DFT results

We ran DFT-r2SCAN on NiAs-type SnCu and found that its lattice constant a is 4.141 Å and its lattice constant c is 5.004 Å. Experimentally, it has a = 4.198, c = 5.096 Å (NiAs type, 298 K).
When zinc on the gallium site (Zn_Ga) (site 1 of 3) in InGa₃TeS₃ in P3m1 (site fraction 1/12) is calculated with B3PW91 (remark: doubtful: the k-mesh, or the interpolation on it, may be too coarse), the calculated widest gap near the Fermi level is 1.302 eV, the net spin moment of the cell is 0.500 μB and the largest spin moment on one atom is 0.109 μB.
When Mg₂Ag₃In in Cmmm is calculated with PET-OMAD-S (machine-learned potential), the formation energy is -0.19 eV per atom.
We ran PET-OMAD-S+D3(BJ) (machine-learned potential) on In₂Al₅GaTe₂Se₂S₄ in Cm and found that its shear modulus (Hill average) is 16.52 GPa, its Young's modulus (Hill average) is 43.10 GPa, its highest zone-centre vibration of the computed cell is 446.0 cm⁻¹, its energy of mixing from In2Al5GaTe4S4 and In2Al5GaSe4S4 in the Cm structure is 1.436 meV/atom and its Poisson's ratio (Hill average) is 0.304.
We ran DFT-HSE06 on selenium on the sulfur site (Se_S) in Cu₃NbS₂Te₂ in Cmm2 (site fraction 1/8) and found that its calculated widest gap near the Fermi level is 1.762 eV and its calculated gap between filled and empty levels is 1.762 eV.
We ran HSE06+D3(BJ) on a 2D sheet of Pd₅BiSe₂ in I4/mmm (layer count 3) and found that its work function is 4.95 eV.
We ran DFT-HSE06 on a neutral Ga vacancy in RuNiGaAl in Pmmm (32-atom cell, from the pure elements) (remark: doubtful: it includes the strain energy of another functional's geometry) and found that its formation energy is 2.47 eV.
We ran DFT-HSE06 on a (311)-oriented PtAg₃ surface in Pm3̄m (slab thickness = 7.3 Å) and found that its work function is 4.52 eV.
We ran DFT-HSE06 on a (010)-oriented LiC₂HO₂ surface in P1̄ (slab thickness = 9.4 Å) and found that its electron affinity is 2.63 eV.
We ran optB88-vdW on lutetium(III) telluride in R3̄ (remark: doubtful: it includes the strain energy of another functional's geometry) and found that its formation energy is -1.38 eV per atom.
We ran DFT-HSE06 on a film with its surfaces parallel to the (100) planes of lanthanum cobalt oxyphosphide (t ≈ 10 Å, outermost La atoms replaced with Lu) and found that its work function is 4.45 eV.
We ran DFT-r2SCAN on Cs6Sn2BiSb5 in P1 and found that its mean distance from Bi to its 2 nearest neighbours is 2.988 Å.
When Li₆AsSb in P6̄m2 is calculated with DFT-PBEsol, the lattice constant a is 4.515 Å, the lattice constant c is 8.035 Å, the density is 2.790 g/cm³, the mean distance to the nearest neighbour is 2.595 Å and the shortest distance between two atoms is 2.532 Å.
We ran DFT-r2SCAN on the (010) surface of Sr5Si4 in C2/m (9.6 Å film) and found that its work function is 3.13 eV.
When CaAu3Zn3 in P63/m is calculated with PET-OMat-S (machine-learned potential), the formation energy is -0.38 eV per atom.
When LiSrMgSiN₃ in C2/m is calculated with DFT-PBEsol, the mean electron effective mass is 0.38 electron masses.
When ZrAuGa₂ in P4/mmm is calculated with MS0, the density of states within about 0.4 eV of the Fermi level is 0.367 states/eV per atom.
When CdHg₂S₃ in Imm2 is calculated with DFT-HSE06, the lattice constant a is 4.184 Å, the lattice constant b is 12.54 Å, the lattice constant c is 5.904 Å, the density is 6.539 g/cm³, the mean distance to the nearest neighbour is 2.554 Å and the shortest distance between two atoms is 2.548 Å.
When VCo₆Ge₆ in P6/mmm is calculated with PET-OMat-S (machine-learned potential), the volume is 12.9 Å³ per atom.
When AuAg in P6̄m2 is calculated with DFT (LDA), the density of states within about 0.4 eV of the Fermi level is 0.289 states/eV per atom.
When a (101)-oriented copper aluminum diselenide surface in P4₂/m (slab thickness = 16.7 Å) is calculated with DFT (LDA) (remark: doubtful: it includes the strain energy of another functional's geometry), the surface energy is 0.45 J/m².
When the (110) surface of Nb8Rh in I4/mmm (20.5 Å film) is calculated with DFT-HSE06, the work function is 4.62 eV.
We ran DFT-r2SCAN on GdCuOSe in P4/nmm and found that its largest spin moment on one atom is 6.747 μB.
When cadmium on the lithium site (Cd_Li) in KLi₂AcBi₂ in P3̄m1 (site fraction 1/8) is calculated with MS-B86bl (remark: doubtful: it includes the strain energy of another functional's geometry), the substitution energy is 0.81 eV.
When a neutral platinum vacancy (V_Pt) (4-fold site) in Y₂Pt₃AuGa₄ in P4̄m2 (cell size N_atoms = 30) is calculated with MS-PBEl, the density of states within about 0.4 eV of the Fermi level is 0.506 states/eV per atom.
When vanadium on the titanium site in cubic titanium trialuminide (site fraction 1/8) is calculated with optPBE-vdW, the density of states within about 0.4 eV of the Fermi level is 0.605 states/eV per atom.
When a (001)-oriented Pd₄P surface in I4₁/a (slab thickness = 8.3 Å) is calculated with r2SCAN+SOC, the density of states within about 0.2 eV of the Fermi level is 0.435 states/eV per atom.
When a neutral hafnium vacancy (V_Hf) (site 3 of 3) in Hf₃TaNb₃C₇ in Cm (cell size N_atoms = 42) is calculated with rVV10, the density of states within about 0.4 eV of the Fermi level is 0.265 states/eV per atom.
We ran DFT-PBEsol on the (110) surface of B2 VRu in Pm-3m (8.4 Å film) and found that its surface energy is 2.59 J/m².
When a (100)-oriented RbCuFCl₂ surface in I4/mcm (slab thickness = 10.9 Å) is calculated with DFT-HSE06, the work function is 6.43 eV.
We ran DFT-r2SCAN on a (100)-oriented Mg₅La₆Ag surface in Cmmm (slab thickness = 8.2 Å) and found that its surface energy is 0.81 J/m².
We ran DFT-PBEsol on a (110)-oriented Nb₅Mo₄Al surface in P4/mmm (slab thickness = 4.6 Å) and found that its work function is 4.56 eV.